Computed values

Q: What does N12 give for CaLiBN$_2$ (#119)?
A: The cell volume per atom is 15.7 Å^3/atom.

Q: What does r²SCAN+D3(BJ) give for YB (P21/m)?
A: The cell volume per atom is 18.2 Å^3/atom.